Computed values

Task: estimate the DFT-r2SCAN result for a Zn atom (bonded to 5 O at 1.92 to 2.26 Å) in amorphous InGaZnO4 of low density (5.24 g/cm³) (defect-free, quenched sample 2) (remark: such values missed their lab check; a learned potential made the glass).
Answer: quadrupole coupling C_Q of ⁶⁷Zn -13.3 MHz and field-gradient asymmetry η 0.05